Simulation summary

PET-OMat-S (machine-learned potential) run on Cu2 Hf1 Rh4 Zr5 (space group I4mm, no. 107), +4.5% biaxial strain parallel to (110) (remark: without LO-TO splitting) finished: top zone-centre optical mode = 226 cm^-1
DFT-HSE06 run on Al1 Bi1 Ca2 O6 (space group I4/m, no. 87), at the lattice parameters of Sr2AlBiO6 finished: theoretical energy band gap = 2.47 eV
DFT-HSE06 run on chalcostibite CuSbS2 (space group Pnma, no. 62), uniaxial [100] strain of +3% finished: theoretical energy band gap = 1.59 eV [measured: CuSbS2 (Pnma): band gap 1.5 eV (direct, p-type)]
sX-LDA run on Ba2 O6 S1 Sr1 (space group Fm-3m, no. 225) finished: theoretical energy band gap = 5.30 eV
DFT (LDA) run on Cd1 Mg4 S4 Se1 (space group I-4m2, no. 119) finished: E_f = -1.23 eV/atom
DFT (LDA) run on ordered BaGa0.5Al3.5 (space group P-4m2, no. 115) finished: cell volume per atom = 22.2 Å³/atom
DFT-r2SCAN run on As2 Mo1 Nb1 (space group Imm2, no. 44) finished: a-axis lattice constant = 3.382 angstrom, b-axis lattice constant = 3.433 angstrom, c-axis lattice parameter = 11.60 angstrom, density = 8.350 g/cc, mean nearest-neighbor separation = 2.581 angstrom
PBEsol+D3(BJ)+SOC run on NiAs-type BaO, uniaxial [1-100] strain of +2.4% finished: strain energy = 2.682 meV per atom, σ_uniaxial (tensile > 0) = 1.882 GPa
PET-OMAD-S (machine-learned potential) run on MgSn3 (space group Pm-3m) finished: cell volume per atom = 24.8 Å³/atom
DFT-r2SCAN run on Mo1 Nb1 Ru4 Ti2 (space group P4/mmm, no. 123) finished: density = 9.618 g/cc, mean nearest-neighbor separation = 2.674 angstrom, a-axis lattice constant = 4.332 angstrom, c-axis lattice parameter = 6.337 angstrom, mean Mo-site bond distance (CN = 8) = 2.703 angstrom
DFT-r2SCAN run on BaMg2Ag2 (space group I4/mmm) finished: theoretical energy band gap = 0.00 eV
TM run on Al3 As1 Ga1 N3 (space group Cm, no. 8) finished: E_f = -0.65 eV/atom